Computed values

formula	space group	case	theory	result	expt.
HfZrN2	R-3m, rhombohedral	compare: structure	RPBE	volume V from the Hammer–Hansen–Nørskov functional (RPBE) 12.15 Å3/atom; formation energy computed using the RPBE functional -1.516 eV atom⁻¹	-
Zr6CoAl2	P-62m, hexagonal	compare: mixture	RPBE	volume V from the Hammer–Hansen–Nørskov functional (RPBE) 20.65 Å3/atom; formation energy computed using the RPBE functional -0.341 eV atom⁻¹; largest atomic magnetic moment calculated with the RPBE functional 0.00 μ_B	-
Hf3Si	P42/n, tetragonal	compare: mixture	RPBE	volume V from the Hammer–Hansen–Nørskov functional (RPBE) 20.43 Å3/atom; formation energy computed using the RPBE functional -0.506 eV atom⁻¹	-
Zr3Si	P42/n, tetragonal	compare: mixture	RPBE	volume V from the Hammer–Hansen–Nørskov functional (RPBE) 21.06 Å3/atom; formation energy computed using the RPBE functional -0.563 eV atom⁻¹	formation enthalpy = -52 kcal/mol (single crystal, 298.15 K)